According to RPBE-D3//r2SCAN+rVV10, SiH3Cl on clean Si(100)-p(2×2) with buckled dimers (coverage 0.85 per nm², reacted: split into SiH3 (on Si) and Cl (on Si), 1 Si-Cl bond opened) (remark: the same calculation in r2SCAN+rVV10 missed its lab check; other products may be lower) has a reactive adsorption energy from the gas (negative if exothermic) of -2.04 eV.
According to rev-vdW-DF2, AlMe2(OiPr) adsorbed on TiN(111), with a full layer of O in the places of the next N, and H on one O in three (coverage 1.08 per nm², reacted: AlC5H14O (with H from the surface, on O)) (remark: not checked against measurements; an idealized termination; counts from the monomer, though the vapour can be largely dimers; other products may be lower) has a reactive adsorption energy from the gas (negative if exothermic) of -2.31 eV.
According to r2SCAN+rVV10, Si(OEt)4 adsorbed on bare amorphous InGaZnO4 (coverage 0.86 per nm², reacted: split into SiC6H15O3 (on O and Zn) and C2H5O (on Zn), 1 Si-O bond opened) (remark: not checked against measurements; one small patch, and a learned potential made the glass; other products may be lower) has a reactive adsorption energy from the gas (negative if exothermic) of -3.16 eV.
According to ωB97M-V//r2SCAN+rVV10, GaMe3 adsorbed on dried amorphous SiO2, with strained, exposed Si and 1.4 free OH per nm² (coverage 0.69 per nm², reacted: split into GaC2H6 (on O) and CH3 (on Si), 1 Ga-C bond opened) (remark: the same calculation in r2SCAN+rVV10 missed its lab check; one small patch, and a learned potential made the glass; the surface is metastable, as it has a lower form; other products may be lower) has a reactive adsorption energy from the gas (negative if exothermic) of -3.12 eV.
At the rev-vdW-DF2//r2SCAN+rVV10 level, HCl on GaN(0001) with 0.75 F per top Ga atom (coverage 0.95 per nm², reacted: split into Cl (on Ga) and H (on F), 1 Cl-H bond opened) (remark: not checked against measurements; the slab has an unscreened polarization field; other products may be lower) shows a reactive adsorption energy from the gas (negative if exothermic) of -1.31 eV.
According to vdW-DF2, H2O2 on an otherwise clean Ir(111) surface (coverage 0.98 per nm², reacted: split into OH2 (on Ir) and O (on Ir), 1 O-O and 1 O-H bonds opened and 1 O-H bond formed) (remark: the same calculation in r2SCAN+rVV10 missed its lab check; other products may be lower) has a reactive adsorption energy from the gas (negative if exothermic) of -3.01 eV.
According to rev-vdW-DF2//r2SCAN+rVV10, SiCl4 on clean β-Ga2O3(010) (coverage 0.73 per nm², reacted: split into SiCl2 (on O) and 2 × Cl (on Ga), 2 Si-Cl bonds opened) (remark: not checked against measurements; the surface is metastable, as it has a lower form; other products may be lower) has a reactive adsorption energy from the gas (negative if exothermic) of -4.58 eV.
At the HSE06-D3//r2SCAN+rVV10 level, SiF4 adsorbed on amorphous Al2O3 with 7.2 F per nm² (coverage 0.90 per nm², reacted: split into SiF3 (on Al, F and O) and F (on Al), 1 Si-F bond opened) (remark: not checked against measurements; one small patch, and a learned potential made the glass; the surface is metastable, as it has a lower form; other products may be lower) shows a reactive adsorption energy from the gas (negative if exothermic) of -1.41 eV.
According to rev-vdW-DF2, EtSH adsorbed on Mo(110), with half a layer of O in threefold hollows (2×1) (coverage 0.89 per nm², reacted: split into C2H5S (on Mo) and H (on Mo), 1 S-H bond opened) (remark: not checked against measurements; other products may be lower) has a reactive adsorption energy from the gas (negative if exothermic) of -2.18 eV.
At the HSE06-D3//r2SCAN+rVV10 level, SOCl2 on (2×1) Si0.5Ge0.5(100) with the dimer dangling bonds saturated by hydrogen, one H per dimer atom (coverage 0.82 per nm², reacted: split into SOCl (on Si) and Cl (on Ge), 1 S-Cl bond opened) (remark: not checked against measurements; one random arrangement of the alloy; other products may be lower) shows a reactive adsorption energy from the gas (negative if exothermic) of -1.90 eV.
According to rev-vdW-DF2//r2SCAN+rVV10, dicobalt hexacarbonyl tert-butylacetylene adsorbed on bare bixbyite In2O3(111) (coverage 0.56 per nm², reacted: 2 of its C on 1 O, 1 of its Co on 1 O, 2 of its O on 1 In, rearranged, and in the adsorbate 2 Co-C bonds opened and 1 C-C, 1 Co-O and 1 Co-C bonds formed, and in the surface 3 In-O bonds opened) (remark: not checked against measurements; electrons probably enter the slab's conduction band, so it's sensitive to the cell and method; other products may be lower) has a reactive adsorption energy from the gas (negative if exothermic) of -2.76 eV.
According to RPBE-D3//r2SCAN+rVV10, SiMe3Cl adsorbed on fluorinated bixbyite Y2O3(111), with 3.1 bridging F per nm² (coverage 0.52 per nm², reacted: split into SiC3H9 (on O) and Cl (on Y), 1 Si-Cl bond opened) (remark: not checked against measurements; other products may be lower) has a reactive adsorption energy from the gas (negative if exothermic) of -1.56 eV.